First-principles data

Calculations on Ba3HfTi2O9 [Amm2] (-1.5% biaxial strain in the (010) plane) with r2SCAN yield a longest Hf bond length in the first coordination shell of 2.073 angstrom and an out-of-plane strain normal to (010) of 0.809 %.
With r2SCAN+D3(BJ), we obtain for HfZr2TiTe8 [P2/m, #10] (pressure: 8 GPa) a longest Hf bond length in the first coordination shell of 2.796 angstrom and a dilatation ΔV/V of -15.55 %.
Calculations on HfMoSn2S8 [C2/m, #12] (under biaxial strain of +1.6% in the (001) plane) with r2SCAN yield a longest Hf bond length in the first coordination shell of 2.554 angstrom and an out-of-plane strain normal to (001) of -0.648 %.
Calculations on HfZr2Rh3 [Immm, #71] (under biaxial strain of -0.5% in the (001) plane) with r2SCAN yield a longest Hf bond length in the first coordination shell of 2.711 angstrom and an out-of-plane strain normal to (001) of 0.492 %.